DFT results

Ag2BiCuF8 [P-1]
functional: DFT-r2SCAN
elastic constant (C44): 28.6 GPa
elastic constant (C55): 25.2 GPa
elastic constant (C66): 16.4 GPa
elastic constant (C14): 2.3 GPa
elastic constant (C15): -2.8 GPa
elastic constant (C16): -2.1 GPa